[r²SCAN] Ca2Au6Sb(10-10) surface (P-3m1), 22.0 Å thick: density of states within about 0.2 eV of the Fermi energy = 0.312 states/eV per atom
[HSE] Ni2In2Bi (P3m1), (11-20) surface, 6.6 Å film: density of states within about 0.2 eV of the Fermi energy = 0.331 states/eV per atom
[r²SCAN] HfPdCuIn(110) surface (F-43m), 6.8 Å thick: density of states within about 0.2 eV of the Fermi energy = 0.686 states/eV per atom
[LDA] CuInGa3 (P21/m): density of states within about 0.2 eV of the Fermi energy = 0.320 states/eV per atom
[HSE] Ca8PtIn2(001) surface (C2/m), 13.5 Å thick: density of states within about 0.2 eV of the Fermi energy = 0.743 states/eV per atom
[GGA-PBEsol] W2Co3Pt4(100) surface (C2/m), 12.1 Å thick: density of states within about 0.2 eV of the Fermi energy = 0.967 states/eV per atom, spin polarization ratio near the Fermi energy = -34.46 %, maximum atom-resolved spin moment = 1.746 Bohr magnetons
[MS0] ZrAsS (Immm), (100) surface, 3.6 Å film: density of states within about 0.2 eV of the Fermi energy = 0.107 states/eV per atom
[r²SCAN] NaPdTl2F6 (I4/mmm), (100) surface, 8.9 Å film: density of states within about 0.2 eV of the Fermi energy = 0.518 states/eV per atom
[HSEsol] SrMg5In2(010) surface (Immm), 13.0 Å thick: density of states within about 0.2 eV of the Fermi energy = 0.417 states/eV per atom
[r2SCAN+rVV10] Nb4CrN5(110) surface (I4/m), 9.7 Å thick: density of states within about 0.2 eV of the Fermi energy = 0.399 states/eV per atom, spin polarization ratio near the Fermi energy = 4.24 %, maximum atom-resolved spin moment = 2.508 Bohr magnetons
[HSE06+D3(BJ)] HfTaS2Se2 (C2/m), sheet, 1 layer: density of states within about 0.2 eV of the Fermi energy = 0.331 states/eV per atom
[GGA-PBEsol] NpTe(110) surface (Fm-3m), 6.5 Å thick: density of states within about 0.2 eV of the Fermi energy = 4.399 states/eV per atom, maximum atom-resolved spin moment = 4.044 Bohr magnetons
[GGA-PBEsol] ScAuGa(11-20) surface (P63/mmc), 8.8 Å thick: density of states within about 0.2 eV of the Fermi energy = 0.731 states/eV per atom
[HSEsol] PdAuCuSn2, (11-20) film, approximately 9 Å thick, indexed in the unit cell of the ordered structure: density of states within about 0.2 eV of the Fermi energy = 0.299 states/eV per atom
[GGA-PBEsol] YHf4Ru5 (P4/mmm): density of states within about 0.2 eV of the Fermi energy = 0.238 states/eV per atom
[TM] Hf4TiC2N3 (Immm): density of states within about 0.2 eV of the Fermi energy = 0.317 states/eV per atom
[r²SCAN] Sr2NiO3Cl, (100) film, around 8 angstroms thick, outermost nickel swapped out for cobalt: density of states within about 0.2 eV of the Fermi energy = 0.123 states/eV per atom, spin polarization ratio near the Fermi energy = -33.32 %, maximum atom-resolved spin moment = 2.905 Bohr magnetons
[HSE] Au5Cu3(110) surface (P4/mmm), 4.0 Å thick: density of states within about 0.2 eV of the Fermi energy = 0.236 states/eV per atom
[HSE] ScPt, (110) film, approximately 14 Å thick: density of states within about 0.2 eV of the Fermi energy = 0.496 states/eV per atom
[r2SCAN+D3(BJ)-ATM] Lu2Cu2In(100) surface (P4/mbm), 3.6 Å thick: density of states within about 0.2 eV of the Fermi energy = 0.847 states/eV per atom
[GGA-PBEsol] Ti6N2O (P-31m), (10-10) surface, 4.5 Å film: density of states within about 0.2 eV of the Fermi energy = 0.722 states/eV per atom
[rMS-RPBEl] Mg2Rh, (110) film, about 11 Å thick, with Al for the outermost Mg: density of states within about 0.2 eV of the Fermi energy = 0.588 states/eV per atom
[LDA (VWN)] RuNiCuAl2(100) surface (I4mm), 4.4 Å thick: density of states within about 0.2 eV of the Fermi energy = 0.825 states/eV per atom
[BEEF-vdW] LaAu2Zn2 (I4/mmm): density of states within about 0.2 eV of the Fermi energy = 0.611 states/eV per atom
[r2SCAN+SOC] Ir7Rh3 (C2/m): density of states within about 0.2 eV of the Fermi energy = 0.970 states/eV per atom
[rMS-RPBEl] HfZrN2 (Pmmn): density of states within about 0.2 eV of the Fermi energy = 0.267 states/eV per atom
[LDA] TiMoN (I41md), (110) surface, 5.9 Å film: density of states within about 0.2 eV of the Fermi energy = 0.984 states/eV per atom
[WC] CaLaZn(100) surface (I4mm), 3.6 Å thick (remark: doubtful): density of states within about 0.2 eV of the Fermi energy = 1.381 states/eV per atom
[HISS] Ti4Co (I4/m): density of states within about 0.2 eV of the Fermi energy = 0.695 states/eV per atom
[GGA-PBEsol] BaPt3As(110) surface (Cmcm), 10.9 Å thick: density of states within about 0.2 eV of the Fermi energy = 0.408 states/eV per atom
[r2SCAN+rVV10] La2YNi2B2N3(100) surface (I4/mmm), 3.6 Å thick (remark: doubtful): density of states within about 0.2 eV of the Fermi energy = 0.443 states/eV per atom
[HSEsol] RuNi(11-20) surface (P3m1), 3.9 Å thick: density of states within about 0.2 eV of the Fermi energy = 0.366 states/eV per atom, spin polarization ratio near the Fermi energy = -3.87 %, maximum atom-resolved spin moment = 1.682 Bohr magnetons